Calculated properties

Calculations on Y2NpPuO8 (No. 47) with r2SCAN meta-GGA yield a hole effective mass along c of 0.49 m0, a hole eff. mass (a direction) of 2.1 m0 and an effective hole mass parallel to b of 49 m0.

Calculations on Ag2CuMgCl6 (P1) with r2SCAN meta-GGA yield an effective mass of holes at an angle of 13° to [1−1−1] of 6.8 m0, a valence-band hole effective mass at an angle of 26° to the reciprocal axis c* of 9.4 m0 and an effective mass of holes at an angle of 26° to [110] of 17 m0.

With r2SCAN+rVV10, we obtain for RbAgZrTe2S (No. 11) an effective hole mass parallel to b of 0.23 m0, an effective hole mass m_h parallel to [101] of 0.69 m0 and an effective mass of holes at an angle of 10° to [10−1] of 7.5 m0.

Calculations on Ag14Sn2Te9 (No. 2) with r2SCAN+rVV10 yield a hole band mass in a direction inclined at 20° to [100] of 0.42 m0, an effective hole mass at 11 degrees from the direction perpendicular to the a–c plane of 0.60 m0 and a valence-band hole effective mass at an angle of 17° to the reciprocal axis c* of 1.6 m0.

Calculations on LiScNpS4 (No. 74) with r2SCAN meta-GGA yield an effective hole mass parallel to b of 2.1 m0, a hole effective mass along c of 8.2 m0 and a hole eff. mass (a direction) of 15 m0.

With r2SCAN+rVV10, we obtain for RbSrSb (No. 62) a hole eff. mass (a direction) of 4.0 m0, a hole effective mass along c of 4.2 m0 and an effective hole mass parallel to b of 4.3 m0.

With r2SCAN meta-GGA, we obtain for ScOF (Pnma) a hole eff. mass (a direction) of 2.7 m0, an effective hole mass parallel to b of 4.5 m0 and a hole effective mass along c of 5.8 m0.

Calculations on NpSe2Cl2 (No. 12) with r2SCAN+rVV10 yield an effective mass of holes at an angle of 3° to [101] of 1.8 m0, an effective mass of holes at an angle of 3° to [10−1] of 8.3 m0 and an effective hole mass parallel to b of 14 m0.

Calculations on Rb3TmNb2O8 (No. 164) with r2SCAN meta-GGA yield a hole effective mass in the ab plane of 3.8 m0 and a hole effective mass along c of 3.7 m0.

Calculations on Sr2TbPaS6 (No. 14) with r2SCAN+rVV10 yield a valence-band hole effective mass at an angle of 4° to the reciprocal axis c* of 1.1 m0, an effective hole mass parallel to b of 5.8 m0 and a hole band mass in a direction inclined at 4° to [100] of 6.6 m0.

With r2SCAN meta-GGA, we obtain for Zn4As2Se (No. 63) a hole effective mass along c of 0.087 m0, an effective hole mass parallel to b of 0.83 m0 and a hole eff. mass (a direction) of 1.2 m0.

Calculations on C16H22Br2N2 (No. 2) with r2SCAN+rVV10 yield an effective mass of holes at an angle of 14° to [01−1] of 2.3 m0, an effective mass of holes at an angle of 19° to [011] of 11 m0 and a hole mass 10° off the bc-plane normal of 20 m0.

Calculations on LiAsF6·H2O (No. 74) with r2SCAN meta-GGA yield a hole eff. mass (a direction) of 3.0 m0.

With r2SCAN+rVV10, we obtain for Ba2AgGaS4 (P21/c) an effective hole mass parallel to b of 0.44 m0, a valence-band hole effective mass at an angle of 8° to the reciprocal axis c* of 2.8 m0 and a hole band mass in a direction inclined at 8° to [100] of 7.6 m0.

Calculations on BaSr3Pu2N6 (No. 12) with r2SCAN meta-GGA yield an effective hole mass parallel to b of 3.2 m0, a m_h* (⊥ ab plane) of 3.6 m0 and a hole eff. mass (a direction) of 6.9 m0.

With r2SCAN meta-GGA, we obtain for tungsten bronze NaBa2Nb5O15 (No. 100) a hole effective mass in the ab plane of 9.8 m0 and a hole effective mass along c of 1.1 m0.

Calculations on CsMn(NO2)3 (R3) with r2SCAN+U yield a hole effective mass in the ab plane of 9.2 m0 and a hole effective mass along c of 5.1 m0.

With r2SCAN meta-GGA, we obtain for Ba2YBiO6 (No. 12) a hole effective mass along c of 2.5 m0, an effective hole mass parallel to b of 2.6 m0 and a m_h* normal to the bc plane of 3.2 m0.

Calculations on Rb2RhAgH6 (No. 164) with r2SCAN meta-GGA yield a hole effective mass in the ab plane of 4.0 m0 and a hole effective mass along c of 0.87 m0.

With r2SCAN+U, we obtain for La3CoGa2O9 (P-3m1) a hole effective mass in the ab plane of 6.6 m0 and a hole effective mass along c of 6.3 m0.

With r2SCAN+rVV10, we obtain for K4Mg3Cl10 (I4/mmm) a hole effective mass in the ab plane of 2.8 m0 and a hole effective mass along c of 12 m0.

Calculations on alpha-CaH2 with r2SCAN meta-GGA yield an effective hole mass parallel to b of 1.3 m0, a hole eff. mass (a direction) of 1.6 m0 and a hole effective mass along c of 3.4 m0.

With r2SCAN meta-GGA, we obtain for Rb3TlO3 (No. 12) an effective mass of holes at an angle of 5° to [101] of 5.0 m0, an effective hole mass parallel to b of 11 m0 and an effective mass of holes at an angle of 2° to [10−1] of 15 m0.

With r2SCAN meta-GGA, we obtain for LiAgPd2F6 (No. 146) a hole effective mass in the ab plane of 15 m0 and a hole effective mass along c of 22 m0.

With r2SCAN meta-GGA, we obtain for K4Pb9 (No. 11) an effective hole mass parallel to b of 0.25 m0, a valence-band hole effective mass at an angle of 15° to the reciprocal axis c* of 0.45 m0 and a hole band mass in a direction inclined at 15° to [100] of 4.0 m0.

With r2SCAN meta-GGA, we obtain for TlTiWO5F (No. 46) a hole eff. mass (a direction) of 1.9 m0, an effective hole mass parallel to b of 4.2 m0 and a hole effective mass along c of 15 m0.

Calculations on C7H4S3 (No. 15) with r2SCAN+rVV10 yield a hole eff. mass (a direction) of 2.5 m0 and an effective hole mass parallel to b of 3.7 m0.

With r2SCAN meta-GGA, we obtain for NaLiThF6 (P42nm) a hole effective mass in the ab plane of 14 m0 and a hole effective mass along c of 8.7 m0.

With r2SCAN meta-GGA, we obtain for Li3Ca2TaSe6 (No. 12) a valence-band hole effective mass at an angle of 4° to the reciprocal axis c* of 0.30 m0, an effective hole mass parallel to b of 2.0 m0 and a hole band mass in a direction inclined at 4° to [100] of 2.2 m0.

Calculations on C9H14EuN3O10S3 (No. 2) with r2SCAN+rVV10 yield a hole effective mass m_h* at 12° from [010] of 3.9 m0 and a hole band mass in a direction inclined at 8° to [100] of 24 m0.

With r2SCAN meta-GGA, we obtain for RbKCdSn (No. 38) an effective hole mass parallel to b of 0.56 m0, a hole eff. mass (a direction) of 1.0 m0 and a hole effective mass along c of 2.6 m0.

With r2SCAN meta-GGA, we obtain for Li2PaRuO6 (R-3) a hole effective mass in the ab plane of 2.8 m0 and a hole effective mass along c of 3.4 m0.